{"compound": "Mn2AlNbO6", "space_group": "R3", "method": "r2SCAN+U", "ρ [g/cm3]": 4.97}
{"compound": "NbFeSi", "space_group": "Pnma", "method": "PBE", "average volume per atom [Å3/atom]": 13.5}
{"compound": "Nb4B3C2", "space_group": "Cmcm", "method": "r²SCAN", "ρ [g/cm3]": 7.42, "ΔE vs. competing phases [meV per atom]": -21, "E_coh per atom [eV atom⁻¹]": 7.38, "electronic density of states at the Fermi level N(E_F) [per eV per atom]": 0.182}
{"compound": "VP2O7", "space_group": "Cc", "method": "r2SCAN+U", "ρ [g/cm3]": 3.13, "ΔE vs. competing phases [meV per atom]": 91}
{"compound": "Ac6CoInGe", "space_group": "Immm", "method": "r²SCAN", "highest magnetic moment on any atom [Bohr magnetons]": 1.47, "volume magnetization μ_0M [T]": 0.00, "absolute value of the spin polarization at E_F [%]": 0.0, "energy of the lowest non-ferromagnetic order relative to the ferromagnetic state [meV per magnetic atom]": -7}
{"compound": "hcp elemental gallium", "method": "r²SCAN", "formation energy from the elements [eV atom⁻¹]": 0.16}
{"compound": "CsTcO(OH)F2", "space_group": "Pnma", "system": "transition: Néel", "method": "r2SCAN linear response", "linear-response MFA antiferromagnetic transition temperature T_N [K]": 980, "θ_CW (linear response) [K]": -1046, "spin-wave bandwidth (linear response) [meV]": 195, "spin-wave velocity v_sw from linear-response theory [km/s]": 80.9}
{"compound": "LiPrMg4Bi4", "space_group": "P3m1", "method": "r²SCAN", "remark": "4f moments left out", "magnetization M [μ_B/atom]": 0.00}
{"compound": "AgReF6", "space_group": "R-3", "method": "HSE06", "computed smallest direct gap [eV]": 1.76}
{"compound": "lanthanum scandium oxide", "space_group": "R3c", "method": "r²SCAN", "magnetization M [μ_B/atom]": 0.00}
{"compound": "RbRuBrF5", "space_group": "P21/m", "method": "r2SCAN+rVV10", "ρ [g/cm3]": 4.36, "E_coh per atom [eV atom⁻¹]": 3.79}
{"compound": "BaB2C2", "space_group": "P4/mbm", "method": "r²SCAN", "ρ [g/cm3]": 4.57, "ΔE vs. competing phases [meV per atom]": 10, "electronic density of states at the Fermi level N(E_F) [per eV per atom]": 0.042}